formula; symmetry; theory; imaginary part of the interband dielectric function at 0.5 eV; imaginary part of the interband dielectric function at 0.75 eV; imaginary part of the interband dielectric function at 1 eV; imaginary part of the interband dielectric function at 1.25 eV; imaginary part of the interband dielectric function at 1.5 eV; imaginary part of the interband dielectric function at 2 eV
monoclinic Bi2 Pd8 Se1; C2/m; r2SCAN meta-GGA; 70; 50; 37; 30; 26; 21
hexagonal Al5 La5 Sn1; P6̄m2; r2SCAN meta-GGA; 53; 39; 37; 35; 32; 24
monoclinic Ga2 Ru1 Y2; C2/m; r2SCAN meta-GGA; 52; 45; 33; 28; 26; 15
cubic Al1 Mg6 S8; Fm3̄m; r2SCAN meta-GGA; 10; 6.5; 2.1; 0.70; 0.23; 0.24